compound, space group, method, Debye temperature (elastic) [K]
rhombohedral KNaBeGeCl6, R3, GGA-PBEsol, 158.7
trigonal AlSnO3, P-31m, GGA-PBEsol, 437.5
tetragonal PtCoCu2, I-4m2, MACE-MPA-0 (machine-learned potential), 314.8
Sc2SbSe, C2/m, r2SCAN meta-GGA, 345.8